First-principles data

RPBE on rescaled rev-vdW-DF2 geometries run on Br-substituted PtSi(011) (Si-terminated, one Si → Br, site depth 3.1 Å), unit cell with b < a < c (remark: the same calculation in rev-vdW-DF2 missed its lab check on pure metals) finished: Br_Si defect formation energy with chemical potentials fixed by gas-phase HBr minus ½ H2 for Br and the elemental solid for Si = 3.84 eV, E_seg (vs. equivalent site 5.1 Å deep, negative when this site is preferred) = 0.19 eV
r2SCAN+rVV10 run on Cd on Ga's site in free-standing monolayer GaS (remark: not checked against measurements) finished: formation energy when neutral (from hcp Cd and solid Ga) = 1.48 eV
HSE06 on r2SCAN geometries run on amorphous In-Ga-Zn oxide (In:Ga:Zn = 4:2:3), Ga atom (bonded to 4 O; 3.24 Å from the defect) at interstitial H (charge +1; as a hydroxyl; nearest metals Zn at 2.5 Å, In at 2.6 Å, In at 2.9 Å, In at 3.1 Å and Ga at 3.2 Å) (remark: such values missed their lab check; a learned potential made the glass) finished: ⁷¹Ga quadrupolar coupling constant C_Q = 16.7 MHz
PBE0-D3(BJ)//ωB97X-D3(BJ) run on MoOCl + Cl⁻ channel of DEA to gaseous MoOCl2 (remark: not checked against measurements) finished: thermodynamic energy threshold E_thr at 0 K = 0.86 eV
r2SCAN meta-GGA run on amorphous gallium zinc oxide with an atomic Ga:Zn ratio of 1:5, Zn atom (neighbours O at 1.92, 1.96, 1.97 and 2.06 Å; nearest metal Zn at 2.77 Å; 4.67 Å from the defect) at an O vacancy (charge +1; the missing O was bonded to 4 Zn; nearest metals Zn at 1.8 Å, Zn at 2.0 Å, Zn at 2.2 Å, Zn at 2.7 Å and Zn at 3.6 Å) (remark: not checked against measurements; a learned potential made the glass; the isotropic part lacks core polarization; this form is never the stable one in HSE06) finished: isotropic value of the ⁶⁷Zn hyperfine A tensor = 8.9 MHz, ⁶⁷Zn hyperfine tensor eigenvalue closest to zero = 8.4 MHz, intermediate-magnitude principal value of the ⁶⁷Zn hyperfine tensor = 8.4 MHz, largest-magnitude principal component of the zinc-67 hyperfine interaction = 9.8 MHz
r2SCAN meta-GGA run on amorphous InGaZnO4 of low density (4.75 g/cm³), O atom (bonded to 2 In and 1 Zn; 3.11 Å from the defect) at an O vacancy (charge 0; the missing O was bonded to 2 In and 1 Ga; nearest metals In at 1.7 Å, Ga at 1.7 Å, In at 1.8 Å, Zn at 3.4 Å and In at 3.8 Å) (remark: such values missed their lab check; a learned potential made the glass; the sign means little, as η is near 1) finished: C_Q(¹⁷O) = 4.35 MHz, η (EFG) = 0.90
HSE06 on r2SCAN geometries run on amorphous In-Ga-Zn oxide (In:Ga:Zn = 2:1:1), O atom (bonded to 2 In, 1 Ga and 1 Zn; to 1 In, 1 Ga and 1 Zn without the defect; 2.77 Å from the defect) at an O vacancy (charge +2; the missing O was bonded to 1 In and 2 Ga; nearest metals Ga at 2.3 Å, In at 2.5 Å, Ga at 2.6 Å, In at 3.1 Å and In at 3.6 Å) (remark: such values missed their lab check; a learned potential made the glass) finished: C_Q(¹⁷O) = 3.10 MHz
optB88-vdW//rev-vdW-DF2 run on Mo3Si (Pm-3n), (110) surface, outer planes as cut: Mo2/Mo2/Si2/Mo2 at depths of 0.0/0.9/1.7/2.6 Å (remark: not checked against measurements) finished: surface energy σ (at mid-range chemical potentials) = 3.35 J/m²